With PBEsol, we obtain for Nb6CuAsP (space group P-6) a volume of 16.1 Å³/atom. Calculations on a neutral Nb vacancy (site 5 of 5) in Nb12MoAl3 (space group Pmmm) (32-atom cell) with r2SCAN yield a N(E) within ~0.4 eV of EF of 0.923 states/eV per atom. With r²SCAN+rVV10, we obtain for Ti substituting for Cu in Cu3N (space group Pm-3m) (1 in 24) (remark: doubtful: the moment doesn't fit the electron count, so bands are partly filled on this k-mesh) a computed electronic gap between occupied and empty levels of 0.000 eV. Calculations on Gd on the Ta site (GdTa) in orthorhombic lanthanum orthotantalate (1 in 4) with r2SCAN (remark: doubtful: it includes the strain energy of another functional's geometry) yield a ΔE_sub of 3.53 eV. Calculations on a neutral Mo monovacancy (VMo) in IrCr4Mo (space group F-43m, no. 216) (24-atom cell, from the pure elements) with SCAN (remark: doubtful: it includes the strain energy of another functional's geometry) yield a ΔEf of 3.66 eV. With PET-OMAD-S (machine-learned potential), we obtain for Cu3ZnS4 (space group P-43m, no. 215) a modulus of rigidity (Hill average) of 15.76 GPa, a polycrystalline Young's modulus (Hill) of 44.62 GPa, a maximum phonon frequency at Γ (simulation cell) of 316.1 cm^-1, a ΔE_mix vs. F-43m ZnS and F-43m CuS of 40.24 meV/atom, a Poisson's ratio νH in the Hill approximation of 0.415 and an aggregate compressional wave velocity VP of 4.871 km s⁻¹. Calculations on NaBeSb (space group P63/mmc) with r2SCAN yield an E_f of -0.30 eV atom⁻¹. With optB88-vdW, we obtain for NiAs-type MgSe (space group P63/mmc) a computed bandgap energy of 2.05 eV. Measurements on MgSe (zinc blende, F-43m) find a band gap of 4.05 eV (300 K). With LDA, we obtain for the GaSiO3 (10-11) surface (space group P-31m, no. 162) (10.1 Å film) an ionisation energy of 7.18 eV. With r²SCAN+rVV10, we obtain for Nb3TiC2As2 (space group P3m1, no. 156) a N(E) within ~0.4 eV of EF of 0.294 states/eV per atom. Calculations on the NiIr3 (11-20) surface (space group P-6m2, no. 187) (4.0 Å film) with r2SCAN yield a surface energy γ of 2.90 J m-2. With PBEsol, we obtain for Au substituting for Mo in wolframite-type NiMoO4 (space group P2/c) (1 in 4) (remark: not the ground state) a computed electronic gap between occupied and empty levels of 0.000 eV. Calculations on FeZrP (space group Pnma, no. 62) with mBEEF yield a N(E) within ~0.4 eV of EF of 0.635 states/eV per atom. With r2SCAN, we obtain for BiPbCsCl6 (space group P312, no. 149) a computed smallest valence-to-conduction band gap at the same k-point of 3.956 eV. Calculations on the (11-20) surface of MgCdZn2Te4 (space group P3m1) (11.0 Å film) with HSE06 yield a computed smallest valence-to-conduction band gap at the same k-point of 2.698 eV. With HSE06, we obtain for the ordered Hg0.75Zn0.25S (010) surface (space group Cm, no. 8) (4.0 Å film) a surface energy γ of 0.17 J m-2.